DFT results

PW91 predicts that Pb2BiTaO6 (space group Pmm2) (at 6 GPa) has a calculated band gap of 0.96 eV. vdW-DF-cx gives InGaPSb (space group Pmm2) (-1.2% biaxial strain in the (100) plane) a calculated band gap of 0.00 eV. SCAN predicts that a nanosheet of HfPtS2Se2 (+0.8% biaxial strain in its plane) has a calculated band gap of 0.96 eV. RPBE predicts that Ni (space group Fm-3m) (+0.8% uniaxial strain along [001]) has a calculated band gap of 0.00 eV. Measurements on unstrained Ni (Fm-3m) find a band gap of 0 eV (a metal, no gap). r²SCAN predicts that Si2CSn (space group R3m) (at 4 GPa) has a calculated band gap of 0.00 eV. PBEsol predicts that CoNiCu (space group C2) (-4.5% biaxial strain in the (010) plane, other dimensions held) has a calculated band gap of 0.00 eV. PBEsol gives rhombohedral KNbO3 (space group R3m) (remark: doubtful) a calculated band gap of 2.33 eV. HSE06@PBE predicts that vacancy-ordered double perovskite K2PtBr6 (space group Fm-3m) (-1.5% biaxial strain in the (001) plane) has a calculated band gap of 1.67 eV. HSE06 gives YSc2InN4 (space group P2/m) a calculated band gap of 1.86 eV. PBE0@PBE gives MgZnHfSiO6 (space group R3) a calculated band gap of 6.50 eV. AM05 gives LiAg2 (space group Fd-3m) (+2% biaxial strain in the (001) plane) a calculated band gap of 0.00 eV. HSE06 gives MgCd2ZnO4 (space group P3m1) (-2.4% biaxial strain in the (10-10) plane) a calculated band gap of 1.48 eV. r²SCAN gives Sn6Bi3I2Cl (space group C2/m) (at 0.5 GPa) a calculated band gap of 0.00 eV. LDA predicts that Ga2AlSbAs2 (space group Cm) (+2% biaxial strain in the (001) plane) has a calculated band gap of 0.45 eV. r²SCAN gives CoPd (space group R-3m) a calculated band gap of 0.00 eV. In experiments on Pd0.5Co0.5 (alloy), the band gap is 0 eV (metallic, no gap). RPBE+D3(BJ) gives Ga2AlAs3 (space group P3m1) (-2.25% biaxial strain in the (0001) plane, other dimensions held) a calculated band gap of 1.08 eV.